First-principles data

barium calcium selenide BaCaSe2 (space group R-3m, #166), fixed BaCaTe2 cell by PBEsol+D3 -> theoretical lowest direct bandgap 2.400 eV
CsLi5Bi2 intermetallic (space group P3m1, #156) by B1WC -> theoretical lowest direct bandgap 0.576 eV
PtSiS3 (space group C2/m) by r2SCANh -> theoretical lowest direct bandgap 2.764 eV
yttrium gallium aluminum nitride YGaAl3N5 (space group Imm2, #44), ε_biax = +1.5% in the (100) plane by PBE0 -> theoretical lowest direct bandgap 3.905 eV
AuAsO2 (space group P2_1/m, #11), ε_biax = -0.8% in the (001) plane by PBEsol -> theoretical lowest direct bandgap 1.715 eV
lead zinc selenide Pb3Zn2Se5 (space group R3m, #160), ε_biax = -1% in the (0001) plane by HSE06 -> theoretical lowest direct bandgap 1.343 eV
silver tin fluoride Ag3SnF7 (space group Cm, #8) by DD-PBE0 -> theoretical lowest direct bandgap 4.278 eV
KH2N (space group P21/m) by GW (G₀W₀@HSE06) -> theoretical lowest direct bandgap 5.444 eV